{"formula": "zinc-blende boron phosphide", "case": "+0.75% biaxial strain in the (110) plane", "xc": "HSE06@PBE", "calculated electronic band gap [eV]": 1.91, "experiment": "unstrained BP (adamantine, F-43m): band gap 2.0 eV (300 K)"}
{"formula": "AuZnAs", "sg": "F-43m, no. 216", "xc": "PBEsol", "calculated electronic band gap [eV]": 0.00}